rev-vdW-DF2 predicts that the reaction Rh(C2H4)2(Cp)* → Rh(cyclo[CCHCHCHCH])(C2H4)2* + H* on Rh(211) precovered with 7.9 O per nm² (in-plane cell area 1.78 nm²) (remark: this method missed its lab check on clean surfaces' barriers; the barrier may be too high, as the path starts above the reactants' lowest state; the clean surface was searched harder than the layer; the clean surface's value is doubtful) has an energy of the transition state less that on the clean surface, both relative to the gas of 2.51 eV.
r2SCAN ΔSCF predicts that a metal with a share of the trapped electrons at an O vacancy holding one H (charge -1; with two electrons trapped on metals) in amorphous indium gallium zinc oxide with an atomic ratio of In:Ga:Zn = 1:3:2 (remark: not checked against measurements; a learned potential made the glass; some sites may ionize in a larger cell; some sites include a lasting rearrangement of the glass; most sites are probably less stable than at charge +1) has a scatter (1σ) of the core-level In 3d binding-energy shift (over 13 sites where that is In) of 0.27 eV and a scatter (1σ) of the core-level Zn 2p binding-energy shift (over 11 sites where that is Zn) of 0.44 eV.
r2SCAN+rVV10 predicts that the removal of one surface atom as InCl3(g) on initially clean InP(110) after adsorption of 2.7 Cl atoms per nm² (surface area of 1.47 nm² per cell) (remark: not checked against measurements; a rebuilt layer, which a real surface needn't reach; an upper bound) has a removal energy (at the easiest site found, with any ligands taken from the surface) of 5.30 eV.
r2SCAN+rVV10 gives Zn/Zr co-substituted wurtzite AlN with cation-site fractions of 8.33% Zn and 8.33% Zr (film orientation (0001), biaxial strain -2%, one Al₄₀Zn₄Zr₄N₄₈ SQS, switching path: uniform, via layered hexagonal) (remark: this method missed its lab check; real films switch at far lower fields) an intrinsic coercive field from the path's steepest slope (forward) of 40.7 MV/cm and an intrinsic coercive field from the path's steepest slope (backward) of 40.8 MV/cm.
r2SCAN on r2SCAN+rVV10 geometries gives a Cl atom (bonded to Ta; Cl-Ta 2.34 Å; one of 4 alike) of intact adsorbed TaCl5 on Si0.5Ge0.5(100)-(2×1), with one H on each dimer atom (coverage 0.82 per nm²) (remark: one random arrangement of the alloy) a Bader charge of Cl (ground state) of -0.55 e, a Bader charge of Cl (with the core hole, counting its charge) of 0.06 e and an adsorbate's gain of Bader electrons with the core hole (which overstates the charge transfer) of 0.15.
rev-vdW-DF2 predicts that solid-state Fe(C₇H₄F₆P)₂ (molecular crystal in the C2/c structure, primitive cell of 2 formula units) has a density of 2.029 g/cm³, a lattice constant along the unique axis of 9.710 Å and a lowest optical phonon wavenumber at Γ of 25 cm-1.
transition-state theory with Eckart tunneling on PW6B95-D3(BJ)//ωB97X-D3(BJ) gives the Sn(N(CH₃)₂)3(SiH₃) + HN(CH₃)₂ product channel of the gas-phase Sn(N(CH₃)₂)4 + SiH₄ reaction (remark: not checked against measurements) a log10 of the rate constant in cm³ molecule⁻¹ s⁻¹ (100 °C, high-pressure limit) of -27.9, a log10 of the rate constant in cm³ molecule⁻¹ s⁻¹ (200 °C, high-pressure limit) of -24.5, a log10 of the rate constant in cm³ molecule⁻¹ s⁻¹ (300 °C, high-pressure limit) of -22.3 and a log10 of the rate constant in cm³ molecule⁻¹ s⁻¹ (400 °C, high-pressure limit) of -20.7.
r2SCAN-D4//ωB97X-D3(BJ) predicts that the gas-phase ligand exchange SnCl4 + SiH(CH3)3 → SnHCl3 + SiCl(CH3)3 (remark: not checked against measurements) has an activation enthalpy at 298 K (from separated reactants, singlet path) of 97.8 kJ/mol.
PW6B95-D3(BJ)//ωB97X-D3(BJ) predicts that the product complex of the gas-phase ligand exchange Rh(acac)(cod) + AlH(CH3)2 → RhH(cod) + Al(acac)(CH3)2 (singlet; acac: acetylacetonate, cod: 1,5-cyclooctadiene) (remark: not checked against measurements) has an enthalpy at 298 K relative to the separated reactants of -223.3 kJ/mol.
r2SCAN-D4//ωB97X-D3(BJ) gives Ir(Me-amd)(CO)₂ + HCl → IrCl(CO)₂ + HMe-amd (gas phase) (HMe-amd: N,N'-dimethylacetamidine, Me-amd: N,N'-dimethylacetamidinate) (remark: the same calculation in ωB97M-V missed its lab check on transition metals' reaction enthalpies) a reaction enthalpy at 298 K of 61.6 kJ/mol.
r2SCAN+rVV10 predicts that the reaction O-In(NMe2)2* + NH3 → O-In(NH2)(NMe2)* + HNMe2 (co-reactant's ligand exchange; following O-H* + In(NMe2)3 → O-In(NMe2)2* + HNMe2; the grafted In is bonded to one O and one OH of the surface) on (101)-oriented alpha-cristobalite SiO₂ with a silanol number of 4.9 OH/nm2 (all single silanols) (in-plane supercell area of 1.63 nm²) (remark: the saddle covers only a later part of the step; the starting surface has a lower form; charges from the smooth valence density) has a Bader charge of the reacting O atom at the transition state of -1.52 e and a Bader charge of the reacting In atom at the transition state of 1.70 e.
PBEsol ΔSCF on r2SCAN+rVV10 geometries gives a surface Ru atom (bonded to 3 H and 9 Ru, and to Si of the adsorbate; 0.2 Å above the adsorbate-free surface's top heavy atom; one of 2 alike) beside intact adsorbed SiH3 on Ru(0001) with one fcc-bound H atom per top-layer Ru atom (adsorbed at an areal density of 0.99/nm²) (remark: its lab check passed, but had no case like this; a bond of the surface opens) a core-level Ru 3d5/2 binding energy (from the Fermi level, calibrated to one measured line) of 279.97 eV and a core-level Ru 3d5/2 binding-energy shift (relative to the substrate's own line) of -0.02 eV.
PBEsol on r2SCAN geometries predicts that amorphous SiOₓ (x = 1.75) containing one interstitial Co atom (EF = (E_VBM + E_CBM)/2) (remark: not checked against measurements; the glass is a bond-switching model) has a most stable charge state of 0.00 e.
binary-encounter-Bethe (BEB) theory on G0W0 levels//ωB97X-D3(BJ) gives gaseous MoCl2I (name: dichloroiodomolybdenum) (remark: not checked against measurements) a total electron-impact ionization cross section at 70 eV of 17.3 Å², a total electron-impact ionization cross section at 100 eV of 16.4 Å², a total electron-impact ionization cross section at 200 eV of 12.4 Å², a total electron-impact ionization cross section at 500 eV of 7.07 Å² and a total electron-impact ionization cross section at 1000 eV of 4.23 Å².
B3LYP-D4/C-PCM predicts that the aqueous-phase H₂O₂ oxidation of the Si-Si bond in a Si(OH)₃-Si(SiH₃)₂GeH₃ cluster representing SiGe (reactants plus 3 explicit H2O, etchant conc. 1 M, multistep oxidative route) (remark: this method missed its lab check) has a Gibbs energy rise at 25 °C (between the two points that set ωB97M-V's barrier) of 85.7 kJ/mol.
r2SCAN on HSE06 geometries predicts that an O self-interstitial adjacent to an O self-interstitial (Oᵢ–Oᵢ) in C-type yttrium(III) oxide (charge +1, spin 1/2, about C1 symmetry, nucleus: O with 1 O at 1.32 Å and 2 Y at 2.30 to 2.32 Å, part of the defect and with the most spin) (remark: in a test radical the isotropic part was over 25% off the all-electron value) has an isotropic ¹⁷O hyperfine coupling a of -70.5 MHz and an axial ¹⁷O hyperfine coupling b (A∥ = a + 2b) of -88.6 MHz.
r²SCAN predicts that Fe substituting for Hf (FeHf) in hafnon (hafnium orthosilicate) (spin-polarized, total moment 7 μB at charge state +1 and 6 μB at charge state 0, not the lowest-energy structure but a metastable one at charge state 0) (remark: one charge would lose its carrier to a band; depends on the cell's size; such values missed their lab check) has an effective phonon energy (charge +1, along the +1/0 configuration coordinate) of 16 meV, a relaxation energy (charge 0, from the geometry of charge +1) of 0.37 eV, a Huang Rhys factor (charge 0, from the geometry of charge +1) of 6.4, an effective phonon energy (charge 0, along the +1/0 configuration coordinate) of 20 meV and an emission width at 0 K (electron capture at charge +1) of 0.40 eV.
G0W0@ωB97X-D3(BJ)//ωB97X-D3(BJ) predicts that gaseous Mg(SiMe3)2 (name: bis(trimethylsilyl)magnesium) (remark: not checked against measurements) has a binding energy of occupied level 2 (counted from the highest, with levels of like energy grouped) of 9.1 eV, a binding energy of occupied level 3 (counted from the highest, with levels of like energy grouped) of 10.5 eV, a binding energy of occupied level 4 (counted from the highest, with levels of like energy grouped) of 13.4 eV, a binding energy of occupied level 5 (counted from the highest, with levels of like energy grouped) of 14.1 eV, a binding energy of occupied level 6 (counted from the highest, with levels of like energy grouped) of 15.1 eV and a binding energy of occupied level 7 (counted from the highest, with levels of like energy grouped) of 21.7 eV.
r²SCAN predicts that Ge substituting for La adjacent to Al substituting for La (GeLa–AlLa) in hexagonal lanthanum(III) oxide (#164) (q = -3) (remark: such values missed their lab check) has an initial-state O 1s binding-energy shift from the perfect crystal (one atom 3.6 Å from the defect's centre, the higher in value of 2 sorts there) of -0.42 eV, an initial-state O 1s binding-energy shift from the perfect crystal (one atom 3.7 Å from the defect's centre, the lower in value of 2 sorts there) of -0.58 eV, an initial-state O 1s binding-energy shift from the perfect crystal (one atom 3.7 Å from the defect's centre, the higher in value of 2 sorts there) of -0.10 eV, an initial-state O 1s binding-energy shift from the perfect crystal (one atom 4.1 Å from the defect's centre) of 0.25 eV and an initial-state O 1s binding-energy shift from the perfect crystal (mean over 2 atoms 5.0 Å from the defect's centre) of -0.53 eV.
GGA-PBEsol gives a single H adatom on W(211) (remark: not checked against measurements) an adsorption energy from the free atom (negative if bound) of -3.429 eV.
DD-PBE0 on r2SCAN+rVV10 geometries gives a CaTiO₃–CaZrO₃ perovskite superlattice with (111) orientation (P21/c phase, 3/1 cation-layer periodicity, no external stress) (remark: not checked against measurements) a calculated band gap of 4.22 eV.
PBE0-D3(BJ)//ωB97X-D3(BJ) predicts that gaseous Cr(CO)5(PF3) (name: pentacarbonyl(trifluorophosphine)chromium) (remark: not checked against measurements) has an adiabatic electron affinity of 0.71 eV and an anion vertical detachment energy of 3.40 eV.
transition-state theory on r2SCAN+rVV10 gives the reaction SiCl3* + H* → SiCl2* + HCl(g) (elimination from an adsorbed fragment; the group's Cl leaves with the other site's H) at two neighbouring atoms of a step's edge (Si-SiCl3 and Si-H) on stepped silicon (001)-(2×1) surface, nonrebonded SB edge structure, all other surface sites capped by H (A = 4.73 nm² per surface cell) (remark: not checked against measurements; a lower path may exist) a log10 of the rate constant of crossing the barrier in s⁻¹ (400 °C) of -9.1, a log10 of the rate constant of crossing the barrier in s⁻¹ (600 °C) of -3.8, a log10 of the rate constant of crossing the barrier in s⁻¹ (800 °C) of -0.4 and a log10 of the rate constant of crossing the barrier in s⁻¹ (1000 °C) of 1.9.
transition-state theory with Eckart tunneling on CCSD(T)//ωB97X-D3(BJ) predicts that HfCl₄ + CH₃CH₂OH → Hf(CH₃CH₂O)Cl₃ + HCl (gas-phase protonolysis) (remark: the same calculation in ωB97M-V missed its lab check on rates; its basis overbinds saddles with such heavy atoms, so the barrier is probably too low) has a log10 of the rate constant in cm³ molecule⁻¹ s⁻¹ (100 °C, high-pressure limit) of -13.3, a log10 of the rate constant in cm³ molecule⁻¹ s⁻¹ (200 °C, high-pressure limit) of -13.5, a log10 of the rate constant in cm³ molecule⁻¹ s⁻¹ (300 °C, high-pressure limit) of -13.6 and a log10 of the rate constant in cm³ molecule⁻¹ s⁻¹ (400 °C, high-pressure limit) of -13.6.